Calculated properties

DFT (PBE) predicts that fcc iridium [Fm-3m, No. 225] has a density of electronic states g(E) within roughly 0.2 eV on either side of the Fermi level of 0.942 states/eV per atom and a mean carrier speed at the Fermi energy of 7.738 10⁵ m/s. r2SCAN meta-GGA gives Co2AuIn2 [P3m1, No. 156] a density of electronic states g(E) within roughly 0.2 eV on either side of the Fermi level of 0.617 states/eV per atom, a spin polarization near the Fermi level of -39.31 % and a largest on-site spin moment of 1.607 Bohr magnetons. r²SCAN+rVV10 gives a sheet of TaWSe2S2 a density of electronic states g(E) within roughly 0.2 eV on either side of the Fermi level of 0.410 states/eV per atom. PBE+U predicts that YVO3 [Pm-3m, No. 221] (remark: not the ground state) has a density of electronic states g(E) within roughly 0.2 eV on either side of the Fermi level of 0.612 states/eV per atom, a spin polarization near the Fermi level of 100 % and a largest on-site spin moment of 1.486 Bohr magnetons. Experimentally, YVO3 (phase not stated) has an ordered moment of 1 μB (for V, C-type phase between 77 and 116 K, noncollinear, neutron scattering). DFT (PBE) gives WSiC2 [P63mc, No. 186] a density of electronic states g(E) within roughly 0.2 eV on either side of the Fermi level of 0.477 states/eV per atom. DFT (PBE) predicts that CrRuCN [R3m, No. 160] (on the lattice of CrMoCN) has a density of electronic states g(E) within roughly 0.2 eV on either side of the Fermi level of 0.805 states/eV per atom, a mean carrier speed at the Fermi energy of 1.644 10⁵ m/s, a spin polarization near the Fermi level of 53.38 % and a largest on-site spin moment of 1.942 Bohr magnetons. r²SCAN+rVV10 predicts that Zr2TaNb2N5 [R3m, No. 160] has a density of electronic states g(E) within roughly 0.2 eV on either side of the Fermi level of 0.401 states/eV per atom. DFT (PBE) gives PtCoOSe [R3m, No. 160] (+3% uniaxial strain along [11-20], other dimensions held) (remark: doubtful) a density of electronic states g(E) within roughly 0.2 eV on either side of the Fermi level of 0.462 states/eV per atom. DFT (PBEsol) predicts that CuBiF4 [Cmmm] (at 12 GPa) (remark: doubtful) has a density of electronic states g(E) within roughly 0.2 eV on either side of the Fermi level of 0.328 states/eV per atom. AM05 predicts that VSnS4 [Cmmm, No. 65] has a density of electronic states g(E) within roughly 0.2 eV on either side of the Fermi level of 0.463 states/eV per atom, a spin polarization near the Fermi level of 60.76 % and a largest on-site spin moment of 1.171 Bohr magnetons. DFT (PBE) predicts that CaHfAg2Sn4 [P4/mmm, No. 123] (-1.5% uniaxial strain along [110], other dimensions held) has a density of electronic states g(E) within roughly 0.2 eV on either side of the Fermi level of 0.412 states/eV per atom, a strain energy E_s of 1.889 meV per atom and a uniaxial normal stress (compression negative) of -1.730 GPa. RPBE gives CsCl-type cobalt aluminide a density of electronic states g(E) within roughly 0.2 eV on either side of the Fermi level of 0.463 states/eV per atom and a mean carrier speed at the Fermi energy of 2.998 10⁵ m/s. PBEsol+SOC predicts that Ta [Im-3m] (at 4 GPa) has a density of electronic states g(E) within roughly 0.2 eV on either side of the Fermi level of 1.349 states/eV per atom and a mean carrier speed at the Fermi energy of 6.046 10⁵ m/s. DFT (PBE) predicts that beta-beryllium has a density of electronic states g(E) within roughly 0.2 eV on either side of the Fermi level of 0.110 states/eV per atom. SCAN predicts that Fe4PtNi2 [R-3m] has a density of electronic states g(E) within roughly 0.2 eV on either side of the Fermi level of 0.817 states/eV per atom, a spin polarization near the Fermi level of -67.07 % and a largest on-site spin moment of 3.101 Bohr magnetons. DFT (PBEsol) predicts that BaPd2Sb2 [P4/mmm] has a density of electronic states g(E) within roughly 0.2 eV on either side of the Fermi level of 0.396 states/eV per atom. LDA (VWN) gives SnPtSe4 [P2/m] (remark: doubtful) a density of electronic states g(E) within roughly 0.2 eV on either side of the Fermi level of 0.104 states/eV per atom. r2SCAN meta-GGA predicts that La2BiAlO6 [P4/mmm] has a density of electronic states g(E) within roughly 0.2 eV on either side of the Fermi level of 0.133 states/eV per atom. DFT (PBE) gives Co3NiSiSn [P3m1, No. 156] a density of electronic states g(E) within roughly 0.2 eV on either side of the Fermi level of 0.995 states/eV per atom, a spin polarization near the Fermi level of -33.60 % and a largest on-site spin moment of 0.685 Bohr magnetons. r2SCAN meta-GGA gives RuPd2Ni3Si3 [Amm2, No. 38] (+1.5% biaxial strain in the (001) plane) a density of electronic states g(E) within roughly 0.2 eV on either side of the Fermi level of 0.468 states/eV per atom. DFT (PBEsol) predicts that Ta2Ru2IrCo3 [C2/m, No. 12] (+1.5% biaxial strain in the (001) plane, other dimensions held) has a density of electronic states g(E) within roughly 0.2 eV on either side of the Fermi level of 1.029 states/eV per atom, a strain energy E_s of 12.50 meV per atom and an average of the two in-plane principal stresses (tension taken as positive) of 9.884 GPa. DFT (PBE) predicts that NdPt5 [P6/mmm, No. 191] (+2% uniaxial strain along [0001], other dimensions held) has a density of electronic states g(E) within roughly 0.2 eV on either side of the Fermi level of 1.772 states/eV per atom, a spin polarization near the Fermi level of 58.38 %, a largest on-site spin moment of 3.041 Bohr magnetons, a strain energy E_s of 7.262 meV per atom and a uniaxial normal stress (compression negative) of 6.279 GPa. DFT (PBEsol) gives 3C-silver (at 3 GPa) a density of electronic states g(E) within roughly 0.2 eV on either side of the Fermi level of 0.259 states/eV per atom, a mean carrier speed at the Fermi energy of 14.28 10⁵ m/s, a direction-averaged Drude plasma frequency of 9.299 eV and a direction-averaged resistivity scaling figure of merit (ρ_0λ) of 8.226 10⁻¹⁶ Ω m². Experimentally, Ag (Fm-3m) at ambient pressure has a plasma energy of 9 eV (approximate, Drude plasma energy). RPBE predicts that Pb2RuNbO6 [I4/m, No. 87] has a density of electronic states g(E) within roughly 0.2 eV on either side of the Fermi level of 0.327 states/eV per atom, a spin polarization near the Fermi level of -79.23 % and a largest on-site spin moment of 0.748 Bohr magnetons. DFT (PBE) gives TiVO4 [I-4m2, No. 119] (-2.4% uniaxial strain along [001]) (remark: doubtful: the average over energy may be far from the value at the Fermi level itself, and can even change the other way) a density of electronic states g(E) within roughly 0.2 eV on either side of the Fermi level of 0.538 states/eV per atom and a spin polarization near the Fermi level of 93.40 %. DFT (PBEsol) gives Cd3Zn5 [Pmm2, No. 25] a density of electronic states g(E) within roughly 0.2 eV on either side of the Fermi level of 0.259 states/eV per atom. PW91 gives Hf3ZrN2 [Amm2, No. 38] (at 5 GPa) a density of electronic states g(E) within roughly 0.2 eV on either side of the Fermi level of 0.438 states/eV per atom. DFT (PBE) predicts that tungsten triselenide [P4/nmm, No. 129] (remark: doubtful) has a density of electronic states g(E) within roughly 0.2 eV on either side of the Fermi level of 0.308 states/eV per atom. DFT (PBEsol) predicts that BaNi2P2 [I4/mmm] (on the lattice of BaIr2P2) has a density of electronic states g(E) within roughly 0.2 eV on either side of the Fermi level of 0.757 states/eV per atom. DFT (PBE) predicts that Ag2CuSn [Pm, No. 6] has a density of electronic states g(E) within roughly 0.2 eV on either side of the Fermi level of 0.284 states/eV per atom. DFT (PBEsol) gives Ti3PdSi4 [Pm, No. 6] a density of electronic states g(E) within roughly 0.2 eV on either side of the Fermi level of 0.677 states/eV per atom. DFT (PBEsol) gives Ca2FeVO6 [P4/mmm, No. 123] a density of electronic states g(E) within roughly 0.2 eV on either side of the Fermi level of 0.264 states/eV per atom, a spin polarization near the Fermi level of -44.85 % and a largest on-site spin moment of 2.223 Bohr magnetons.